compound & space group & case & method & result \\
\hline
ordered In$_{0.25}$Ga$_{0.25}$Al$_{0.5}$N & R3m & - & HISS & calculated energy gap 2.95 eV \\
W$_3$VCN & Imm2 & - & r²SCAN & calculated energy gap 0.00 eV \\
half-Heusler MgPtSb & F-43m & +1% biaxial strain in the (110) plane & r2SCAN-L & atomic volume 21.2 A^3/atom \\
MgSc2Ag & Fm-3m & - & HSE06 & lowest optical phonon frequency at Γ (imaginary shown as negative) 93.37 cm-1 \\
LaSc$_2$RhZn$_2$ & I4mm & - & PET-MAD-S 1.6 (machine-learned potential) & E$_{form}$ -0.54 eV atom⁻¹ \\
Nb$_2$MoZn & P4/mmm & - & rSCAN & calculated energy gap 0.00 eV \\
AgBiF$_4$ & I4$_1$/amd & biaxial ε$_∥$ = +2.4%, (001) plane & r²SCAN & atomic volume 15.5 A^3/atom \\
Na$_2$CuPS$_4$ & I$\bar{4}$2m & - & r²SCAN & average electron effective mass 0.58 mₑ \\